Computed values

compound	symmetry	case	theory	remark	surface formation energy [J/m²]
rhombohedral BaRh2Zn	R3m	(11-20) face, 8.7 Å film	r²SCAN	-	1.19
tetragonal Au5Zn4Al	P4/mmm	(110) face, 8.9 Å film	HSE06	doubtful: it includes the strain energy of another functional's geometry	0.75